Calculations on HgCuBa<sub>2</sub>S<sub>4</sub> [P4/mmm, tetragonal] with revPBE (remark: doubtful) yield a density of states within about 0.4 eV of the Fermi energy of 0.123 states/eV per atom.
Calculations on Se-site Sb (next to 2 Pt and 1 Zr) in a sheet of Pt<sub>2</sub>ZrSe<sub>3</sub>Te<sub>3</sub> (with 11.1% antimony) with DFT-r2SCAN yield a density of states within about 0.4 eV of the Fermi energy of 0.176 states/eV per atom.
With WC, we obtain for MoTiC [P3m1, trigonal] a density of states within about 0.4 eV of the Fermi energy of 0.606 states/eV per atom.
With DFT-r2SCAN, we obtain for face-centered cubic gold a density of states within about 0.4 eV of the Fermi energy of 0.289 states/eV per atom, a shear modulus (VRH average) of 18.70 GPa, an E<sub>VRH</sub> of 53.94 GPa, a stiffness matrix element C11 of 170.0 GPa, a stiffness matrix element C12 of 147.7 GPa and a stiffness matrix element C44 of 26.50 GPa. As measured, it has a shear modulus of 28 GPa (fcc, polycrystal), a Young's modulus of 78 GPa (fcc), a C11 of 191 GPa (fcc), a C12 of 157 GPa (fcc, single crystal, 298 K) and a C44 of 42 GPa (cubic, single crystal, 296.5 K).
Calculations on B-site N (next to 4 Hf and 2 Ta) in TaHfB<sub>2</sub> [P4/mmm, tetragonal] (on 1 of 16 sublattice sites) with DFT-r2SCAN yield a density of states within about 0.4 eV of the Fermi energy of 0.293 states/eV per atom.
With DFT-r2SCAN, we obtain for Ti-site Hf (site 2 of 2) in PtIrTi<sub>2</sub>Si<sub>4</sub> [Pm, monoclinic] (on 1 of 8 sublattice sites) a density of states within about 0.4 eV of the Fermi energy of 0.400 states/eV per atom.
Calculations on a neutral W vacancy (site 2 of 2) in a sheet of W<sub>2</sub>NbS<sub>3</sub>Se<sub>3</sub> (27 atoms per supercell) with optB88-vdW yield a density of states within about 0.4 eV of the Fermi energy of 0.447 states/eV per atom.
With DFT-PBEsol, we obtain for Ti<sub>3</sub>HfSi<sub>8</sub> [C2, monoclinic] a density of states within about 0.4 eV of the Fermi energy of 0.281 states/eV per atom.
Calculations on Si substituting for As in Ga4AsSb3 [R3m] (1 in 4) with DFT-PBE (remark: doubtful) yield a density of states within about 0.4 eV of the Fermi energy of 0.123 states/eV per atom.
Calculations on a neutral S vacancy (next to 1 Ge and 2 Si) in SnSiGe<sub>2</sub>S<sub>4</sub>Se<sub>4</sub> [Pm, monoclinic] (24 atoms per supercell) with r2SCAN+rVV10 (remark: doubtful) yield a density of states within about 0.4 eV of the Fermi energy of 0.090 states/eV per atom.
Calculations on a neutral Fe vacancy in FePt2Ni [P4/mmm] (32-atom cell) with DFT-r2SCAN yield a density of states within about 0.4 eV of the Fermi energy of 0.551 states/eV per atom, a spin polarisation near the Fermi level of -42.42 %, a net spin magnetisation per cell of 36.97 μ_B and a maximum local spin moment of 3.480 μ_B.
With PBE+D3(BJ), we obtain for rocksalt indium mononitride [Fm-3m, cubic] a density of states within about 0.4 eV of the Fermi energy of 0.037 states/eV per atom.
With LDA (VWN), we obtain for Ti<sub>3</sub>TaSi<sub>4</sub> [Pmmm, orthorhombic] a density of states within about 0.4 eV of the Fermi energy of 0.592 states/eV per atom.
Calculations on dinickel boride [I4/mcm, tetragonal] with DFT (LDA) yield a density of states within about 0.4 eV of the Fermi energy of 0.617 states/eV per atom.
With DFT (LDA), we obtain for In-site Si in InBP<sub>2</sub> [R3m, rhombohedral] (on 1 of 7 sublattice sites) (remark: doubtful) a density of states within about 0.4 eV of the Fermi energy of 0.148 states/eV per atom.
With DFT-r2SCAN, we obtain for Ta-site Bi in WTaS<sub>2</sub>Se<sub>2</sub> [P-6m2, hexagonal] (on 1 of 4 sublattice sites) a density of states within about 0.4 eV of the Fermi energy of 0.262 states/eV per atom.
Calculations on NbHfCN [R3m, rhombohedral] with DFT (LDA) yield a density of states within about 0.4 eV of the Fermi energy of 0.314 states/eV per atom.
Calculations on Pb substituting for Al in AlBSb2 [R3m] (1 in 7) with rSCAN yield a density of states within about 0.4 eV of the Fermi energy of 0.160 states/eV per atom.
With DFT-r2SCAN, we obtain for SnIn<sub>2</sub>Ag<sub>3</sub> [P4/mmm, tetragonal] a density of states within about 0.4 eV of the Fermi energy of 0.346 states/eV per atom.
With DFT (LDA), we obtain for a neutral Zr vacancy in ZrCuSiP [P4/nmm] (32-atom cell) a density of states within about 0.4 eV of the Fermi energy of 0.259 states/eV per atom.
With DFT-r2SCAN, we obtain for N-site S in Ti<sub>2</sub>CN [Pmmn, orthorhombic] (on 1 of 8 sublattice sites) a density of states within about 0.4 eV of the Fermi energy of 0.307 states/eV per atom.
Calculations on Mo<sub>4</sub>ZrHf [F-43m, cubic] with DFT-PBE yield a density of states within about 0.4 eV of the Fermi energy of 0.626 states/eV per atom.
Calculations on a neutral Si vacancy (site 3 of 4) in SnSi4C3Ge2 [P3m1] (30-atom cell) with DFT (LDA) yield a density of states within about 0.4 eV of the Fermi energy of 0.246 states/eV per atom.
Calculations on a neutral As antisite on the In site (site 2 of 2) in Ga<sub>2</sub>In<sub>2</sub>AsSb<sub>3</sub> [R3m, rhombohedral] (32 atoms per supercell) with DFT-PBE yield a density of states within about 0.4 eV of the Fermi energy of 0.138 states/eV per atom.
Calculations on W substituting for Zr in Zr3O [P6322] (1 in 18) with DFT (LDA) yield a density of states within about 0.4 eV of the Fermi energy of 0.671 states/eV per atom.
Calculations on Mo-site Cr in MoNbSe<sub>4</sub> [P-6m2, hexagonal] (on 1 of 4 sublattice sites) with DFT (LDA) (remark: doubtful) yield a density of states within about 0.4 eV of the Fermi energy of 0.413 states/eV per atom.
Calculations on SnGe<sub>2</sub>Si<sub>11</sub>C<sub>2</sub> [Cm, monoclinic] with DFT-PBE yield a density of states within about 0.4 eV of the Fermi energy of 0.152 states/eV per atom and a ΔE<sub>mix</sub> vs. Cm Ge<sub>3</sub>Si<sub>11</sub>C<sub>2</sub> and Cm Sn<sub>3</sub>Si<sub>11</sub>C<sub>2</sub> of 22.89 meV per atom.
Calculations on Al<sub>3</sub>Ti<sub>4</sub>Si<sub>4</sub>Ge [C2, monoclinic] with DFT-PBE yield a density of states within about 0.4 eV of the Fermi energy of 0.656 states/eV per atom and a ΔE<sub>mix</sub> vs. Fdd2 TiSiGe and Fdd2 TiAlSi of -13.15 meV per atom.
With PW91, we obtain for MoWC<sub>2</sub> [Pmm2, orthorhombic] a density of states within about 0.4 eV of the Fermi energy of 0.190 states/eV per atom.
Calculations on WTaN<sub>2</sub> [Pmm2, orthorhombic] with DFT-r2SCAN yield a density of states within about 0.4 eV of the Fermi energy of 0.378 states/eV per atom.
Calculations on a neutral Cu vacancy in Al<sub>4</sub>CuRu [P4/mmm, tetragonal] (24 atoms per supercell) with DFT-PBEsol yield a density of states within about 0.4 eV of the Fermi energy of 0.404 states/eV per atom.
Calculations on a neutral C antisite on the Si site (site 1 of 2) in Ge<sub>3</sub>Si<sub>2</sub>C [P3m1, trigonal] (24 atoms per supercell) with DFT-PBE yield a density of states within about 0.4 eV of the Fermi energy of 0.126 states/eV per atom.